DFT results

When RuCoIr$_2$Si$_8$ in Cmmm, orthorhombic is calculated with MACE-MPA-0 (machine-learned potential) (remark: doubtful: the cell and its end members may not have kept one structure), the mixing energy relative to RuCo$_3$Si$_8$ and RuIr$_3$Si$_8$ in the Cmmm structure is 10.09 meV atom⁻¹.